Computed values

KNbO3 (space group Amm2) (+2.4% biaxial strain in the (001) plane, other dimensions held) was studied in DFT-PBEsol, where its strain energy per atom equals 16.43 meV/atom and its ⟨σ_∥⟩ (tension positive) equals 7.927 GPa.

Within PET-OMAD-S (machine-learned potential), Cd2Hg2ZnSe5 (space group Cm) (+1.5% biaxial strain in the (001) plane) is found to have a strain energy per atom of 2.202 meV/atom and a ⟨σ_∥⟩ (tension positive) of 0.864 GPa.